First-principles data

When (11-20) cleavage of cobalt metal (Co) in P6_3/mmc, No. 194 (cleaved between atomic layers spaced 1.23 Å apart) is calculated with PBEsol, the largest local moment μ_max for a cleavage gap opened by 1.05 Å without relaxation is 1.87 μB, the largest local moment μ_max for a cleavage gap opened by 1.4 Å without relaxation is 1.90 μB, the largest local moment μ_max for a cleavage gap opened by 1.9 Å without relaxation is 1.93 μB, the largest local moment μ_max for a cleavage gap opened by 2.6 Å without relaxation is 1.94 μB, the largest local moment μ_max for a cleavage gap opened by 3.6 Å without relaxation is 1.93 μB and the largest magnetic moment on any atom after complete rigid separation is 1.92 μB.